Crystal & Symmetry & Case & Theory & Remark & Result \\
\hline
trigonal Li$_{2}$ZrF$_{6}$ & - & (10-11) face, d$_{slab}$ = 12.6 Å & HSE06 & - & computed bandgap energy 8.69 eV \\
monoclinic Cu$_{4}$Hg$_{2}$PbGeS$_{6}$Se$_{2}$ & Cm, #8 & - & r²SCAN & - & formation energy referenced to the Cm phases of Cu$_{2}$HgPbS$_{3}$Se and Cu$_{2}$HgGeS$_{3}$Se 13.01 meV per atom \\
Mn3Fe9CoNi2 & Cm & - & MACE-MPA-0 (machine-learned potential) & - & volume per atom 11.1 Å^3/atom \\
Y2NiAs2 & P63/mmc & (11-20) surface, 4.0 Å film & HSE06 & - & VBM depth below vacuum 4.50 eV \\
cubic Mn$_{7}$Fe & Fm-3m, #225 & - & PBEsol & - & lattice constant a 6.917 Å \\
rhombohedral BaSr$_{2}$Cu & R-3m, #166 & (11-20) face, d$_{slab}$ = 4.3 Å & HSE06 & - & computed bandgap energy 0.00 eV \\
hexagonal MgMn$_{6}$Sn$_{6}$ & P6/mmm, #191 & Si$_{\mathrm{Sn}}$ (site 1 of 3), doped with 5.56% silicon & PBEsol+DMFT & - & largest long-lived d-shell local moment in the paramagnetic state 2.409 μB; largest equal-time local magnetic moment of any d shell 2.878 μB \\
GaAl7Sb8 & Pmm2 & - & r²SCAN & - & effective mass of electrons 0.14 m_0 \\
PdZrWSe6 & Cm & - & rVV10 & - & computed bandgap energy 0.00 eV \\
tetragonal Fe$_{4}$PtPd$_{2}$Ni$_{3}$ & P4mm, #99 & (1 1 0) face, d$_{slab}$ = 7.4 Å & PBEsol & - & average DOS within approximately ±0.2 eV of the Fermi level 1.031 states/eV per atom; spin polarization near the Fermi level -53.60 %; maximum site-projected spin moment 3.079 μB \\
monoclinic AgBi$_{2}$O$_{3}$F & P2$_{1}$/m, #11 & (0 1 0) face, d$_{slab}$ = 8.9 Å & PBEsol & - & electron affinity χ 3.22 eV \\
cubic Pd$_{2}$Ni$_{6}$N & Fm-3m, #225 & (1 1 1) face, d$_{slab}$ = 4.2 Å & r2SCAN+rVV10 & - & surface formation energy 2.24 J/m2 \\
orthorhombic Ba$_{2}$Sc$_{2}$O$_{5}$ & Pbam, #55 & P$_{\mathrm{O}}$ (site 2 of 3), on 1 of 20 sublattice sites & HSE06 & - & energy of substitution 6.39 eV \\
tetragonal Ag$_{9}$Cu & P4/m, #83 & (1 0 1) face, d$_{slab}$ = 10.1 Å & MACE-MPA-0 (machine-learned potential) & - & surface formation energy 0.89 J/m2 \\
BaNiGa2 & Cmcm & Ag substituting for Ni, 1 in 8 & r²SCAN & - & lattice constant a 4.119 Å; b lattice parameter 12.15 Å; cell parameter along the c axis 7.150 Å; ⟨d⟩ from the doped site to its 6 NNs 2.642 Å; change in cell volume per atom 1.993 % \\
BaPdAgZn & R3m & - & OFR2 & doubtful: it includes the strain energy of another functional's geometry & formation enthalpy -0.39 eV atom⁻¹ \\
cubic WMn$_{2}$Si & Fm-3m, #225 & (1 1 0) face, d$_{slab}$ = 10.1 Å & PBEsol & - & average DOS within approximately ±0.2 eV of the Fermi level 0.761 states/eV per atom; spin polarization near the Fermi level -27.04 %; maximum site-projected spin moment 1.292 μB \\
Zr6NiCl15 & Im-3m & Te substituting for Cl (site 1 of 2), 1 in 30 & PBEsol & - & average DOS within approximately ±0.4 eV of the Fermi level 0.288 states/eV per atom \\
triclinic Sb$_{6}$SSe$_{3}$Te$_{5}$ & P1, #1 & - & r2SCAN+D3(BJ) & - & lattice constant a 4.161 Å; b lattice parameter 10.32 Å; cell parameter along the c axis 11.02 Å \\
orthorhombic Ag$_{2}$SbS$_{3}$ & Imm2, #44 & - & HSE06 & doubtful: it includes the strain energy of another functional's geometry & formation enthalpy -0.15 eV atom⁻¹ \\
tetragonal Au$_{2}$Zn$_{2}$In & I4/mmm, #139 & - & BEEF-vdW & doubtful: it includes the strain energy of another functional's geometry & formation enthalpy -0.11 eV atom⁻¹ \\
Y3AsS2 & Immm & - & vdW-DF3-opt2 & - & average DOS within approximately ±0.4 eV of the Fermi level 0.381 states/eV per atom \\
rhombohedral Mg$_{2}$Cd$_{2}$Zn$_{3}$O$_{7}$ & R3m, #160 & - & r²SCAN & - & lattice constant a 3.296 Å; cell parameter along the c axis 57.91 Å \\
monoclinic K$_{2}$AuAsS$_{4}$ & P2$_{1}$/m, #11 & neutral V$_{\mathrm{As}}$, 32-atom simulation cell & r2SCAN+D4 & - & computed largest E$_{g}$ near the Fermi energy 0.957 eV; computed occupied-unoccupied gap 0.000 eV \\